Calculated properties

Formula; Symmetry; Functional; Remark; Formation enthalpy [eV atom⁻¹]
Sr2CaGa2P4; P1; SCAN+rVV10; doubtful: it includes the strain energy of another functional's geometry; -1.0